Computed values

| compound | case | method | remark | nuclear quadrupole coupling constant C_Q of ¹⁷O [MHz] |
|---|---|---|---|---|
| low-density amorphous InGaZnO4 (4.75 g/cm³) | O atom (bonded to 2 In and 2 Zn; to 1 In and 3 Zn without the defect; 3.02 Å from the defect) at interstitial H (charge -1; as H on metal; nearest metals Zn at 1.6 Å, Zn at 1.7 Å, Ga at 3.7 Å, In at 3.8 Å and Zn at 3.9 Å) | HSE06 on r²SCAN geometries | such values missed their lab check; a learned potential made the glass; usually not the lowest form at this charge; includes a lasting rearrangement of the glass | 2.05 |